Calculated properties

[RPBE//r2SCAN+rVV10] C(100)-(2×1):H diamond with one H per dimer C, etch step (*C)2(*CH)CH + H2O(g) → (*C)(*CH)CH(OH) + *CH (H2O breaking the C-C back bond), 1.01 nm² cell (remark: not checked against measurements): adsorption energy E_ads before reaction (negative = exothermic) = 0.06 eV, E(product) − E(separated reactants) = 4.10 eV
[r2SCAN-D4/SMD//B3LYP-D4 with no outer waters and a literature proton hydration energy] aqueous speciation reaction [B(C2H3O2)(OH)2] + H2O = [B(C2H3O2)(OH)3]^- + H^+, ligand, in any protonation state: acetate (remark: the same calculation in ωB97M-V/SMD missed its lab check; the method's mean absolute error on like measurements is 4.0 log units): pKa value at 25 °C = 5.6
[PBEsol on r2SCAN geometries] W2C [P-31m], Mn migration by the interstitial mechanism (remark: not checked against measurements; a lower path may be missing): migration barrier within the (001) plane = 1.04 eV, upper bound on the migration barrier for three-dimensional diffusion = 1.19 eV, formation energy of the highest transition state for Mn migration, referenced to bulk Mn = 4.85 eV
[r2SCAN+rVV10] hydroxylated monoclinic HfO2(001), with 7.6 bridging OH per nm², surface Hf atom (bonded to 6 O, and to N of the adsorbate; 1.0 Å below the adsorbate-free surface's top heavy atom; one of 2 alike) beside intact adsorbed Hf(NMe2)4, coverage 0.95 per nm² (remark: at best metastable, as a reacted form is lower): shortest Hf–O bond = 1.99 Å, maximum Hf–O bond length = 2.31 Å, length of the Hf-N bond to the adsorbed species = 2.51 Å